DFT results

MgCd5S6 (C222) | GGA-PBEsol | formation energy: -0.75 eV per atom
orthorhombic Zr2MnIr2ZnAl2 (No. 42) | GGA-PBEsol | formation energy: -0.58 eV per atom
rhombohedral In2Ga5As7 (No. 160) | PET-OMat-S+D3(BJ) (machine-learned potential) | formation energy: -0.23 eV per atom
rhombohedral V6CSb (No. 148) | MACE-MPA-0 (machine-learned potential) | formation energy: -0.16 eV per atom